Calculated properties

r²SCAN gives AgCuHfSe3 (space group Cmcm) a V/N of 21 Å^3/atom. HSE gives GaAl2B2N5 (space group #44) (P = 4 GPa) a calculated smallest valence-to-conduction band gap at the same k-point of 4.164 eV. r²SCAN gives KTlTeSe4 (space group #8) (+1.6% isotropic strain within the (001) plane) a lattice constant a of 10.85 Å, a b-axis lattice constant of 8.663 Å, a c-axis lattice parameter of 5.152 Å, a ρ of 5.235 g cm⁻³, a mean nearest-neighbour (NN) spacing of 2.730 Å and a minimum first-shell distance around Tl of 3.311 Å. r2SCAN+rVV10 gives K2NiF4-type Rb2ZnF4 a calculated band gap of 5.1 eV. AM05 gives Sn2Bi2S5 (space group #8) an E_f of -0.3 eV per atom. BEEF-vdW predicts that CrAs2 (space group #187) has a calculated band gap of 0.0 eV. BEEF-vdW predicts that MgLu2SiO6 (space group #148) has an electron effective mass m* of 0.40 m_e. GGA-PBEsol gives KAuTe (space group #194) a B_0 of 32 GPa. rVV10 gives Hf2TiS4Se2 (space group #156) (fixed Hf2SnS4Se2 cell) (remark: without LO-TO splitting) an ω_max(Γ) of 303 1/cm. PET-OMat-S (machine-learned potential) predicts that LaYAuZn (space group #216) has a B_0 of 63 GPa. HISS gives Pb3SnS3Se (space group #160) (remark: doubtful: the cell may not be fully relaxed) a calculated smallest valence-to-conduction band gap at the same k-point of 0.680 eV. HSEsol+SOC gives PdNiCu4 (space group #123) a V/N of 12 Å^3/atom. SevenNet-l3i5+D3(BJ) (machine-learned potential) gives Ba2CaB2Se4S2 (space group #2) a V/N of 26 Å^3/atom. r2SCAN+D3(BJ) gives Sn3TiS7Te (space group #156) a mean density of states in a window of roughly ±0.4 eV centred on E_F of 0.177 states/eV per atom, a shear modulus (VRH average) of 22.12 GPa, a Young's modulus (Voigt–Reuss–Hill average) of 54.88 GPa, a single-crystal elastic constant C11 of 128.1 GPa, a single-crystal elastic constant C12 of 34.79 GPa and a single-crystal elastic constant C13 of 10.73 GPa. LDA gives ordered ZrS0.5Se0.5Te (space group #156) (uniaxial ε_[11-20] = +1.6%, ε_⊥ = 0) a calculated band gap of 0.0 eV. r²SCAN gives TaVN2 (space group #31) a V/N of 12 Å^3/atom.